r2SCAN gives Cr incorporated on the Zn sublattice in ordered Mg$_{0.25}$Zn$_{0.75}$Se in P$\bar{4}$3m (an ordered alloy) a shortest Cr–Se separation, defect charge -1 of 2.56 Å and a Δr(Cr) from the lattice site, q = -1 of 0.02 Å.